At the DFT (PBEsol) level, ordered Ta2W0.5Mo0.5Ru (Amm2, No. 38) shows a D(E) averaged from about 0.2 eV below to about 0.2 eV above E_F of 0.335 states/eV per atom, a G_VRH of 123.0 GPa, an isotropic Young's modulus in the Voigt–Reuss–Hill (VRH) scheme of 320.0 GPa, a Poisson's ratio from the Hill-averaged bulk and shear moduli of 0.301, a polycrystalline longitudinal sound velocity of 5.242 km/s and a polycrystalline transverse sound velocity of 2.797 km/s.
According to r2SCAN+rVV10, InB4PAs4 (I-4, No. 82) has an average electron effective mass of 0.34 mₑ.
According to r2SCAN+D3(BJ)-ATM+SOC, BiSbS2F2 (Pmn21, No. 31) has a hole conductivity effective mass (directional harmonic mean) of 0.764 mₑ.
At the DFT (PBEsol) level, Zr2TiPd3Zn6 (Imm2, No. 44) shows a heat of formation of -0.46 eV per atom.
According to HSE06 hybrid DFT, La6LuScO2 (Fm-3m, No. 225) has a D(E) averaged from about 0.2 eV below to about 0.2 eV above E_F of 0.674 states/eV per atom.
According to HSE06 hybrid DFT, MgVO3 (Cmcm, No. 63) has a longest center-to-vertex distance in the V coordination polyhedron of 1.633 angstrom.
According to HSE06 hybrid DFT, A15 V3Al (-0.75% uniaxial strain along [110]) (remark: doubtful) has a volume per atom of 13.5 Å³ per atom.
At the PET-OMat-S (machine-learned potential) level, NiHfN2 (I41/amd, No. 141) (remark: not the ground state) shows a volume per atom of 10.6 Å³ per atom.
As measured, MgSiO3 (enstatite, Pbca) has a band gap of 8.8 eV (300 K, normal-incidence specular reflectance). At the TASK level, akimotoite (MgSiO3) (R-3) shows a computed band gap E_g of 8.80 eV.
According to r2SCAN meta-GGA, LaZnSi (P63/mmc, No. 194) has a lowest zone-center optical phonon frequency (negative if imaginary) of 102.6 cm⁻¹.
At the HSE06 hybrid DFT level, Mg2ZnGa5 (Cmmm, No. 65) shows a volume per atom of 18.0 Å³ per atom.
At the RPA@r2SCAN level, PtPd (P-6m2) shows a heat of formation of -0.01 eV per atom.
At the BEEF-vdW level, ordered In0.5Ga0.5S0.25Se0.75 (R3m, No. 160) shows an average electron effective mass of 0.16 mₑ.
At the HSE06 hybrid DFT level, CsCoS2 (Immm, No. 71) shows a largest on-site spin moment of 2.749 Bohr magnetons.
According to PET-MAD-S 1.6 (machine-learned potential), BaAsF (Cmcm) (+2% biaxial strain in the (001) plane, other dimensions held) (remark: without LO-TO splitting) has a highest-frequency Γ mode without LO–TO splitting of 231 cm⁻¹.
According to DFT (PBEsol), InGa2B2As5 (R3m, No. 160) (on the lattice of InGa2B2P5) has a D(E) averaged from about 0.2 eV below to about 0.2 eV above E_F of 0.110 states/eV per atom.
At the r2SCAN meta-GGA level, ordered Sn0.8Ge0.2Te (I4, No. 79) shows a volume per atom of 31.7 Å³ per atom.
According to LAK, Mo4Rh3Pt (Fmm2, No. 42) has a D(E) averaged from about 0.2 eV below to about 0.2 eV above E_F of 0.620 states/eV per atom.
At the GAM level, LaIrPt (P-6m2) shows a volume per atom of 23.2 Å³ per atom.
At the r2SCAN meta-GGA level, SrPbSn2O6 (R3, No. 146) (-1.6% uniaxial strain along [0001]) shows a strain energy E_s of 0.826 meV/atom and a longitudinal stress in uniaxial tension (+) or compression (−) of -1.111 GPa.
According to mBEEF, Cu6MgAl (Fm-3m, No. 225) has a volume per atom of 12.3 Å³ per atom.
At the PET-OMat-S (machine-learned potential) level, WFe2Ni (I4/mmm, No. 139) shows a heat of formation of 0.04 eV per atom.
At the SevenNet-0 (machine-learned potential) level, La2RuCu3 (R-3m, No. 166) shows a compression modulus of 97 GPa.
At the DFT (PBEsol) level, La2Hf2O5Se2 (I4/mmm, No. 139) (remark: without LO-TO splitting) shows a highest-frequency Γ mode without LO–TO splitting of 849 cm⁻¹.